First-principles data

Compound, Symmetry, System, Method, Remark, Result
rhombohedral arsenous chloride, "R-3, #148", -, LDA, -, frequency of the lowest Γ-point optical mode (negative values denote imaginary frequencies) 60.69 cm-1
ZrSi2-type hafnium digermanide, -, uniaxial [100] strain of +1.5%, PBEsol, -, "near-Fermi-level density of states (DOS, window half-width ≈ 0.2 eV) 0.275 states/eV per atom; energy difference ΔE with respect to the unstrained lattice 1.738 meV per atom; tension-positive uniaxial stress 2.308 GPa"
Mg4MnCd3S4Te4, Cm, +1.5% uniaxial strain along [010], PBEsol+DMFT, -, largest long-lived d-shell local moment in the paramagnetic state 4.826 Bohr magnetons; largest instantaneous d-shell magnetic moment 4.844 Bohr magnetons
monoclinic Cr3Te2Se2, "C2/m, #12", FM state, r²SCAN, -, lattice parameter a 13.77 angstrom; b 3.882 angstrom; unit cell dimension c 6.668 angstrom; calculated density 5.917 g/cm^3; mean nearest-neighbour (NN) spacing 2.614 angstrom; conventional unit-cell parameter β 116.4 degrees
orthorhombic CN, "Pnnm, #58", -, HSE03, -, calculated VBM–CBM gap 5.09 eV
rhombohedral Sr2TiBiO6, "R-3, #148", -, r²SCAN, -, "near-Fermi-level density of states (DOS, window half-width ≈ 0.2 eV) 0.224 states/eV per atom"
monoclinic SnGeSi4N8, "Pm, #6", +1% axial strain along [100] at fixed cross-section, HSE06@PBE, -, calculated minimum vertical band gap 4.268 eV
trigonal WMoCo8Al2, "P3m1, #156", -, HISS, -, "near-Fermi-level density of states (DOS, window half-width ≈ 0.4 eV) 0.331 states/eV per atom; degree of spin polarisation around E_F 0.35 %; largest local magnetic moment (spin contribution) 1.977 Bohr magnetons"
TaNbN2, Pm, Pm order with 42% unlike pairs, r²SCAN, -, "near-Fermi-level density of states (DOS, window half-width ≈ 0.4 eV) 0.117 states/eV per atom; E_rel (reference: Pmm2 ordering, 25% unlike pairs) -0.326 meV per atom"
trigonal ScGe2InTe5, "P3m1, #156", -, HSE06, -, calculated VBM–CBM gap 0.33 eV
alpha-oxygen, -, +2% axial strain along [010] at fixed cross-section, HSE06+D3, doubtful: two programs disagree under rVV10, mean nearest-neighbour (NN) spacing 1.210 angstrom
tetragonal Ce2CuO4, "I4/mmm, #139", -, PBEsol, -, enthalpy of formation -2.72 eV per atom
orthorhombic WV3O8, "Cmmm, #65", "(001)-plane biaxial strain: +2%, cell clamped out of plane", r²SCAN, -, net spin moment 0.42 μ_B/atom
tetragonal Sc4IrCu3, "I4/mmm, #139", ordered I4/mmm structure with 42% unlike-atom pairs, r²SCAN+rVV10, -, cell volume per atom 16.7 Å³/atom
tetragonal FeBr4, "I-42m, #121", -, r²SCAN+D3(BJ), -, calculated density 4.135 g/cm^3; mean nearest-neighbour (NN) spacing 2.292 angstrom; lattice parameter a 5.343 angstrom; unit cell dimension c 10.56 angstrom; average distance from the Br site to the atoms in its nearest-neighbour shell 2.292 angstrom
hexagonal manganese(III) iodide, "P63/mcm, #193", parallel spins, r²SCAN+rVV10, -, cell volume per atom 34.6 Å³/atom
rhombohedral Ti2VNi3, "R-3m, #166", uniaxial [1-100] strain of +2%, LDA, -, calculated VBM–CBM gap 0.00 eV
orthorhombic Nb4RhCu, "Cmmm, #65", -, r²SCAN+rVV10, -, cell volume per atom 16.4 Å³/atom
cubic CaTiIrAl, "F-43m, #216", -, HSE06, doubtful: two programs disagree under PBEsol, reciprocal of the direction-averaged inverse hole effective mass 0.958 m_0
chloranil (C6Cl4O2), -, (001) plane strained biaxially by -0.75%, rVV10, -, reciprocal of the direction-averaged inverse hole effective mass 2.115 m_0; energy difference ΔE with respect to the unstrained lattice 0.102 meV per atom; average in-plane stress (tensile positive) -0.135 GPa
monoclinic ZnPbHg4S2Se4, "Cm, #8", -, PET-OMat-S (machine-learned potential), -, enthalpy of formation -0.29 eV per atom
monoclinic molybdenum oxide dibromide, "C2/m, #12", -, LDA, -, cell volume per atom 20.1 Å³/atom
tetragonal TiNbS, "P4/nmm, #129", -, GFN1-xTB (tight binding), doubtful: it relaxed to a cell whose proportions differ from the given one's by over 8%, incompressibility 105 GPa
triclinic PdO2F5, "P1, #1", -, r²SCAN+D3(BJ), -, extinction coefficient k at 589 nm 0.730; refractive index at 193 nm 0.325; extinction coefficient k at 193 nm 1.584